Calculated properties

Crystal	System	Theory	Remark	Result
(0001) surface of ruthenium, initially bare, with 4.0 oxygen atoms added per square nanometer	recoil ejection of Ru from the surface, surface-normal outward recoil, Ru with 9 Ru-Ru / 1 Ru-O bonds to the surface, 1.13 Å below the topmost atom, lateral cell 0.76 nm², 0 K	RPBE on r2SCAN geometries	the same calculation in r2SCAN missed its lab check on differences between elements' cohesive energies	frozen-geometry removal energy E_rem of neutral Ru 7.89 eV
monoclinic ZrO2(-111) after fluorination to a coverage of 18.0 F/nm²	recoil ejection of F from the surface, F sitting 0.86 Å below the top atom, 2-fold coordinated to substrate Zr, kicked straight out along the normal, lateral cell area 1.33 nm², 0 K	PBEsol on r2SCAN geometries	not checked against measurements	frozen-geometry removal energy E_rem of neutral F 7.14 eV
reconstructed m-HfO2(001) (initially bare) with 8.5 per nm² of O→2 F substitutions	recoil ejection of F from the surface, F sitting 2.54 Å below the top atom, 3-fold coordinated to substrate Hf, kicked straight out along the normal, lateral cell area 1.06 nm², 0 K	PBEsol on r2SCAN geometries	not checked against measurements	frozen-geometry removal energy E_rem of neutral F 7.59 eV
initially bare amorphous InGaZnO4, then modified (added HCl: 1.7 per nm²)	recoil ejection of Cl from the surface, kick along the outward normal to the Cl atom, which has 1 Cl-Ga bond to the surface and lies 0.61 Å below the highest atom, 1.16 nm² cell at 0 K	PBEsol on r2SCAN geometries	not checked against measurements; a learned potential made the glass	frozen-geometry removal energy E_rem of neutral Cl 4.44 eV
Si0.5Ge0.5(100)-2×1:H (one per dimer atom) after H→F exchange at 4.9 per nm²	recoil ejection of SiF2 from the surface, entire SiF2 fragment knocked perpendicularly away from the surface, initially held by 2 Si–Si bonds with its Si atom 3.01 Å lower than the highest atom, lateral cell area 1.22 nm², 0 K	r2SCAN+rVV10 on r2SCAN geometries	not checked against measurements	energy cost of removing a neutral SiF2 group with both fragment and surface held rigid 3.95 eV
fluorinated bixbyite In2O3(111), with 3.4 bridging F per nm²	recoil ejection of F from the surface, kick 25° from the outward normal at a random open azimuth to the F atom, which has 2 F-In bonds to the surface and is outermost, 1.78 nm² cell at 0 K	r2SCAN	not checked against measurements	frozen-geometry removal energy E_rem of neutral F 5.19 eV
(111) surface of aluminum, initially bare, with 7.3 oxygen atoms added per square nanometer	recoil ejection of O from the surface, O recoil perpendicular to and away from the surface, outermost site, 3 O–Al surface bonds, cell area 0.83 nm², 0 K	r2SCAN+rVV10 on r2SCAN geometries	the same calculation in r2SCAN missed its lab check on differences between elements' cohesive energies	frozen-geometry removal energy E_rem of neutral O 8.35 eV
HCl-modified (2.8 nm⁻²) reconstructed a-SiO2 surface with free OH	recoil ejection of HCl from the surface, non-covalently held HCl, kicked as one body along the outward surface normal, Cl depth 1.35 Å from the topmost atom, 1.45 nm² cell, 0 K	RPBE on r2SCAN geometries	not checked against measurements; a learned potential made the glass	energy cost of removing a neutral HCl group with both fragment and surface held rigid 0.36 eV
Ge(100)-(2×1) with Cl-saturated dimers (1 Cl on each dimer Ge)	recoil ejection of Cl from the surface, Cl recoil at polar 25° from the outward normal, random open azimuth, Cl outermost with 1 Cl-Ge bond to the surface, 1.28 nm² slab cell, 0 K	PBEsol on r2SCAN geometries	the same calculation in r2SCAN missed its lab check on differences between elements' cohesive energies	frozen-geometry removal energy E_rem of neutral Cl 3.77 eV
initially bare Si(100), with buckled dimers (p(2×2)), then modified (added H: 5.1 per nm²)	recoil ejection of H from the surface, kick along the outward normal to the H atom, which has 1 H-Si bond to the surface and is outermost, 1.18 nm² cell at 0 K	PBEsol on r2SCAN geometries	the same calculation in r2SCAN missed its lab check on differences between elements' cohesive energies	frozen-geometry removal energy E_rem of neutral H 3.51 eV
β-Si3N4(10-10), initially bare, with 2 N replaced by 3 O at 3.0 per nm²	recoil ejection of SiO from the surface, SiO (bridging ligands included) kicked normal to and out of the surface, 1 Si-N, 2 Si-O and 1 O-Si bonds to the surface, Si lying 1.04 Å below the top atom, 1.32 nm² lateral cell, 0 K	r2SCAN+rVV10 on r2SCAN geometries	not checked against measurements	energy cost of removing a neutral SiO group with both fragment and surface held rigid 15.66 eV
(110) surface of copper, initially bare, with 5.6 bromine atoms added per square nanometer	recoil ejection of Br from the surface, Br recoil perpendicular to and away from the surface, outermost site, 2 Br–Cu surface bonds, cell area 0.72 nm², 0 K	r2SCAN+rVV10 on r2SCAN geometries	the same calculation in r2SCAN missed its lab check on differences between elements' cohesive energies	frozen-geometry removal energy E_rem of neutral Br 3.57 eV